DFT results

Ni2CoMgN in P2/m; PBEsol+DMFT; largest persistent d-electron local moment in the paramagnet 0.845 Bohr magnetons; largest instantaneous d-electron local moment 1.528 Bohr magnetons
kesterite ZnCu2GeS4, In substitutional on Zn (InZn), 1 in every 4 substituted; PBEsol; ΔE_sub 1.40 eV
Co2IrW(001) surface in Cmcm, 8.3 Å thin film; r2SCAN+rVV10; density of states within about 0.2 eV of the Fermi energy 0.781 states/eV per atom; degree of spin polarisation around E_F -24.08 %; maximum site-projected spin moment 1.377 Bohr magnetons
Cu3Ag5 in R-3m; r2SCAN+SOC; density of states within about 0.4 eV of the Fermi energy 0.273 states/eV per atom
In5P2AsSb2 in Cm, neutral H in an interstitial position (H_i), 30-atom host supercell, chemical potentials taken from the elemental phases; LDA (remark: doubtful: it includes the strain energy of another functional's geometry); ΔE_f 0.82 eV
ThCr2Si2-type Ru2BaAs2(101) surface in I4/mmm, 3.9 Å thin film; r2SCAN; electron affinity 4.13 eV
Mn4V3Si in R-3m, Sn substitutional on vanadium (Sn_V) (8-fold site), 1 in every 12 substituted; PBEsol; ΔE_sub 1.45 eV
ZnMg5(110) surface in P4/mmm, 8.9 Å thin film; r2SCAN-L; density of states within about 0.2 eV of the Fermi energy 0.393 states/eV per atom
Ta2NbP in Cmcm, (010) surface, 9.6 Å film; r2SCAN; average nearest-neighbor distance 2.544 Å; extent of the slab's atomic coordinates along the surface normal 8.153 Å; min. internuclear distance 2.478 Å
Mo2WSSe5 in Cm; TASK; calculated energy band gap 1.31 eV
MgCaBa in C2/m; PBEsol; density of states within about 0.4 eV of the Fermi energy 1.241 states/eV per atom
alpha-MoNiO4 in C2/m, Al substitutional on Ni (AlNi) (site 1 of 2), 1 in every 4 substituted; HSE06; calculated largest energy gap near the Fermi level 3.178 eV; calculated electronic gap between occupied and empty levels 0.000 eV; total spin magnetic moment of the cell 5 Bohr magnetons; maximum site-projected spin moment 1.710 Bohr magnetons; vs measured: undoped MoNiO4 (C2/m): optical gap = 2.81 eV (powder, UV-Vis diffuse reflectance)
Ca5Sb3 in P6_3/mcm; HSE06; density of states within about 0.4 eV of the Fermi energy 0.215 states/eV per atom
Al2RhRu2Nb in P4mm, Ni substitutional on Ru (NiRu) (8-fold site), 1 in every 8 substituted; PBEsol; ΔE_sub 0.00 eV
SnMg4Se2STe2 in Pm; r2SCAN; enthalpy of formation -1.05 eV atom⁻¹
SnBaS3(001) surface in Pnma, 7.3 Å thin film; HSE06; surface energy σ 0.55 J/m2